Computed values

formula	space group	case	functional	remark	result
Na2ScBiSe2S2	P2/m	+0.5% equibiaxial strain in (001)	DFT-PBEsol	doubtful	electron band mass 0.73 m_0
RbCuWO4	I-4	under biaxial strain of +3% in the (001) plane, other dimensions fixed	DD-r²SCANH	-	theoretical minimum direct energy gap 4.792 eV
K2BaIrO5	Immm	at p = 2 GPa	r²SCAN-L	-	DOS near E_F (about ±0.2 eV) 0.731 states/eV per atom
HfNb2P	Cmcm	under biaxial strain of +4.5% in the (001) plane, other dimensions fixed	PET-OMat-S (machine-learned potential)	-	total energy per atom referenced to zero strain 71.36 meV per atom; average of the two in-plane principal stresses (tension taken as positive) 13.07 GPa
PbHg2Te3	P-3m1	-	TM	-	cell volume per atom 29.2 A^3/atom
SrCaNI	P63mc	-	PET-OMat-S (machine-learned potential)	without LO-TO splitting	highest optical phonon frequency at Γ 420 cm^-1
ordered Al0.25In0.75Se	P1	P1-ordered, unlike-pair fraction 50%	r²SCAN+D3(BJ)	-	cell volume per atom 28.3 A^3/atom
VNi3Se4	P-42m	+2% biaxial strain in the (001) plane	DFT-PBEsol	-	DOS near E_F (about ±0.2 eV) 1.032 states/eV per atom; total energy per atom referenced to zero strain 3.756 meV per atom; average of the two in-plane principal stresses (tension taken as positive) 1.571 GPa